Simulation summary

| crystal | symmetry | system | functional | remark | result |
|---|---|---|---|---|---|
| TiMo3S4Te4 | P3m1 | -1% uniaxial deformation along [11-20] | r²SCAN | - | density of states N(E) averaged over approximately EF ± 0.4 eV 0.317 states/eV per atom |
| KHg2AlS4 | I222 | - | r²SCAN | - | calculated E_gap 1.9 eV |
| AuAsTe4 | C2/m | at 3 GPa | r²SCAN | - | cell parameter a 12.61 angstrom; lattice constant b 4.182 angstrom; length of lattice vector c 7.083 angstrom; ρ 8.365 g/cm3; mean NN distance 2.829 angstrom; smallest first-neighbour distance of tellurium 2.806 angstrom |
| CsCl-type RhIn | - | under biaxial strain of -0.8% in the (110) plane | HISS | - | density of states N(E) averaged over approximately EF ± 0.2 eV 0.390 states/eV per atom; ⟨vF⟩ 5.470 10⁵ m/s; ΔE vs. the undeformed cell 2.058 meV atom⁻¹; direction-averaged in-plane stress σip (positive for tension) -2.460 GPa |
| ordered HgS0.75Te0.125Se0.125 | Pm | - | HSE06 | - | calculated E_gap 0.3 eV |
| ordered AgBTe0.5SSe0.5 | C2 | - | HSE06 | - | calculated E_gap 2.0 eV |
| In4BiSb3 | P-43m | +2.4% uniaxial deformation along [001] | CAM-B3LYP | doubtful: the cell may not be fully relaxed | calculated E_gap 1.6 eV |
| Sr3VO4 | P2/c | - | HSE06 | - | total magnetic moment per atom 0.0 μ_B/atom |